First-principles data

| crystal | case | functional | remark | result |
|---|---|---|---|---|
| single O atom inserted into amorphous Ti35Al15N50 | in one cell, at the highest saddle of the easiest endless path, with nearby atoms Ti 1.80, Ti 1.94, N 2.41 Å away, without zero-point energy | r2SCAN | not checked against measurements; a most stable site has a host atom moved to another place, and a lower one may have been missed; for H in metallic glasses such barriers are mostly above the measured ones; a learned potential made the glass | Ea,diff 3.12 eV |
| OH-covered Cu2O(100) (5.6 bridging OH per nm²), a model for native Cu oxide | reaction [C2H5O]* + Hf(NMe2)4 → NMe2* + [C2H5O]Hf(NMe2)3 (Hf(NMe2)4 = tetrakis(dimethylamido)hafnium) at a full inhibitor layer of ethanol (bound by EtOH + OH* → C2H5O* + H2O; 5.6 per nm²), less one molecule per cell,, surface cell area 1.43 nm², p = 10 Pa | transition-state theory on HSE06-D3(BJ)//r2SCAN+rVV10 | not checked against measurements; from a constrained structure, not a true saddle; with estimated vibrations | base-10 logarithm of the unimolecular rate constant from the adsorbed state in s⁻¹ at 250 °C -19.0 |
| cubic diamond (C) | beryllium-oxygen pair (BeC–OC), charge state -2, Cs symmetry | RPBE at r2SCAN's lattice | - | ⟨d(O–C)⟩ over 2 C neighbors of the defect O 1.439 angstrom; Be–O bond length at the defect 1.590 angstrom |
| *CCHCH2CHCCH2CH2CO → *CCHCH2CHCCHCH2CO + *H over Ir(111) | - | harmonic transition-state theory on optB88-vdW//rev-vdW-DF2 | the same calculation in rev-vdW-DF2 missed its lab check on barriers | lg(k_fwd/s⁻¹) at 200 °C 3.2; lg(k_fwd/s⁻¹) at 300 °C 5.0; lg(k_fwd/s⁻¹) at 400 °C 6.2; log10 of the reverse rate coefficient in s⁻¹ per surface site at 300 °C, for unit coverages of the reacting species 3.7 |